Computed values

* interstitial O at the 180° domain wall on (010) in polar orthorhombic (Pca21) Hf0.5Zr0.5O2, Pbca-like DW, reversed tetragonal mode, in-register polar layers, c-layered cations, q = -2, defect at nonpolar parent position (0, 0, 0.5), ADW = 53 Å² per defect, DW motion via the through-cation-plane O path: LDA on r²SCAN+rVV10 geometries (remark: not checked against measurements) domain-wall propagation barrier in the absence of the defect, at equal wall area 0.766 eV
* vacancy of Li at the 180° domain wall on (11-20) in R3c LiTaO3, on the Y wall with the defect in charge state -1 at (0.25, 0.25, 0.25) of the paraelectric parent's rhombohedral cell, one defect every 81 Å² of wall: LDA on r²SCAN+rVV10 geometries (remark: not checked against measurements) domain-wall propagation barrier in the absence of the defect, at equal wall area 0.126 eV
* vacant N site at the (10-10)-oriented 180° domain wall in w-AlN, IDB*-type inversion domain wall (zigzag), defect in the +3 charge state, areal defect density 1/185 Å⁻², flat-wall migration: r²SCAN+rVV10 (remark: not checked against measurements) domain-wall propagation barrier in the absence of the defect, at equal wall area 6.034 eV
* a proton bound to O at the 180° domain wall on (100) in tetragonal BaTiO3, with a and b clamped to SrTiO3, charge +1, defect at (0.5, 0, 0.5) of the non-polar parent's cell, one defect per 65 Å² of wall, wall moving held flat: HSE06 on r²SCAN+rVV10 geometries (remark: not checked against measurements; may not be converged with the cell's length) domain-wall propagation barrier in the absence of the defect, at equal wall area 0.413 eV
* Si_Hf at the 180° domain wall on (010) in polar orthorhombic Hf0.5Zr0.5O2 (space group Pca2_1), with the tetragonal pattern kept and the polar layers in register, cations ordered in planes that alternate along c, at +1% biaxial strain across the polar axis, charge 0, defect at (0, 0, 0) of the non-polar parent's cell, one defect per 53 Å² of wall, wall moving with oxygen staying in its cation tetrahedron: r²SCAN on r²SCAN+rVV10 geometries (remark: not checked against measurements) domain-wall propagation barrier in the absence of the defect, at equal wall area 0.203 eV
* Nd substituting for Li at a (11-20)-oriented 180° domain wall in R3c LiNbO3, on the Y wall with the defect in charge state +2 at (0.25, 0.25, 0.25) of the paraelectric parent's rhombohedral cell, one defect every 82 Å² of wall: LDA on r²SCAN+rVV10 geometries (remark: not checked against measurements) domain-wall propagation barrier in the absence of the defect, at equal wall area 0.141 eV
* Y_Hf–V_O pair at the 180° domain wall lying in the (110) plane of the polar o-phase (Pca2₁) of Hf0.5Zr0.5O2, with the tetragonal pattern reversed and the polar layers in register, cations ordered in planes that alternate along c, charge +1, defect at (0, 0, 0) and (0.25, -0.25, -0.25) of the non-polar parent's cell, 3-fold O site, one defect per 74 Å² of wall, wall moving with oxygen crossing the cation plane: PBEsol on r²SCAN+rVV10 geometries (remark: not checked against measurements; depends on the cell's width) domain-wall propagation barrier in the absence of the defect, at equal wall area 0.256 eV
* Y_Zr–V_O pair at the 180° domain wall lying in the (010) plane of the polar o-phase (Pca2₁) of ZrO2, tetragonal mode preserved across the wall, polar layers in registry, charge state +1, defect pair at (0, 0, 0) and (-0.25, -0.25, -0.25) in the nonpolar parent cell, 3-fold coordinated O site, one pair per 54 Å² of wall, wall motion with O remaining inside its cation tetrahedron: PBEsol on r²SCAN+rVV10 geometries (remark: not checked against measurements) domain-wall propagation barrier in the absence of the defect, at equal wall area 0.098 eV
* Al_Zr–V_O pair at the 180° domain wall lying in the (010) plane of the polar o-phase (Pca2₁) of ZrO2, opposite sign of tetragonal distortion in the two domains, no polar-layer offset, local Pbca structure, defect of charge +1 at fractional coordinates (0, 0, 0) and (0.25, -0.25, -0.25) of the paraelectric parent, 3-coordinated oxygen site, wall area 54 Å² per defect, oxygen crosses the cation plane as the wall moves: PBEsol on r²SCAN+rVV10 geometries (remark: not checked against measurements) domain-wall propagation barrier in the absence of the defect, at equal wall area 0.650 eV
* a vacancy of O at the 180° domain wall on (010) in polar orthorhombic (Pca21) HfO2, with the tetragonal pattern reversed and the polar layers in register, which is locally Pbca, charge +2, defect at (0.25, 0.75, 0.25) of the non-polar parent's cell, 3-fold O site, one defect per 53 Å² of wall, wall moving with oxygen staying in its cation tetrahedron: HSE06 on r²SCAN+rVV10 geometries (remark: not checked against measurements) domain-wall propagation barrier in the absence of the defect, at equal wall area 1.934 eV
* wurtzite GaN with Zr replacing Ga at the 180° domain wall on (10-10), IDB*-type inversion domain wall (zigzag), defect in the +1 charge state, areal defect density 1/99 Å⁻², flat-wall migration: PBEsol on r²SCAN+rVV10 geometries (remark: not checked against measurements) domain-wall propagation barrier in the absence of the defect, at equal wall area 3.305 eV
* Sc_Hf at the 180° domain wall on (010) in polar orthorhombic HfO2 (space group Pca2_1), defect of charge -1 at (0, 0, 0) in paraelectric parent coordinates, one per 53 Å² of Pbca-like wall, tetragonal pattern inverted, polar layers unshifted, oxygen traversing the cation plane as the wall advances: HSE06 on r²SCAN+rVV10 geometries (remark: not checked against measurements) domain-wall propagation barrier in the absence of the defect, at equal wall area 0.930 eV
* La_Hf–V_O pair at the 180° domain wall lying in the (100) plane of the polar o-phase (Pca2₁) of Hf0.5Zr0.5O2, tetragonal distortion pattern retained, polar layers in registry, alternating cation planes along [001], q = +1, defect pair at fractional coordinates (0, 0, 0) and (0.25, -0.25, 0.25) of the nonpolar parent, 3-coordinate O site, 51 Å² of wall per pair, wall migration without oxygen leaving its cation tetrahedron: PBEsol on r²SCAN+rVV10 geometries (remark: not checked against measurements; depends on the cell's width) domain-wall propagation barrier in the absence of the defect, at equal wall area 0.294 eV
* N in place of O at the 180° domain wall on (100) in polar orthorhombic (Pca21) ZrO2, with the tetragonal pattern reversed and the polar layers in register, charge -1, defect at (0.25, 0.75, 0.25) of the non-polar parent's cell, 3-fold O site, one defect per 51 Å² of wall, wall moving with oxygen crossing the cation plane: PBEsol on r²SCAN+rVV10 geometries (remark: not checked against measurements) domain-wall propagation barrier in the absence of the defect, at equal wall area 0.086 eV
* Fe substituting for Ti with an associated O vacancy at the (100) 180° domain wall in the tetragonal phase of PbTiO3, SrTiO3-clamped a and b, pair at (0.5, 0.5, 0.5) and (0, 0.5, 0.5) of nonpolar parent cell, total charge +1, DW area 65 Å²/pair, moving DW kept flat: HSE06 on r²SCAN+rVV10 geometries (remark: not checked against measurements; may not be converged with the cell's length) domain-wall propagation barrier in the absence of the defect, at equal wall area 0.402 eV
* Y_Hf–V_O pair at the 180° domain wall lying in the (010) plane of the polar o-phase (Pca2₁) of HfO2, tetragonal mode preserved across the wall, polar layers in registry, charge state +1, defect pair at (0, 0, 0) and (0.25, -0.25, 0.25) in the nonpolar parent cell, 3-fold coordinated O site, one pair per 53 Å² of wall, wall motion with O remaining inside its cation tetrahedron: r²SCAN on r²SCAN+rVV10 geometries (remark: not checked against measurements) domain-wall propagation barrier in the absence of the defect, at equal wall area 0.282 eV